DFT results

- L12 TiRh3: rSCAN DOS within ~0.2 eV of EF 0.865 states/eV per atom, mean carrier speed at the Fermi energy 4.283 10⁵ m/s